DFT results

With HSE06 on r2SCAN geometries, we obtain for an O atom (bonded to 1 In, 1 Ga and 1 Zn; 2.87 Å from the defect) at an O vacancy (charge 0; the missing O was bonded to 2 In, 1 Ga and 1 Zn; nearest metals Ga at 1.6 Å, Zn at 1.7 Å, In at 2.5 Å, In at 3.2 Å and Ga at 3.8 Å) in InGaZnO₄ (amorphous, low density, 5.24 g/cm³) (remark: such values missed their lab check; a learned potential made the glass) a ¹⁷O quadrupole coupling C_Q (eQV_zz/h) of 5.34 MHz.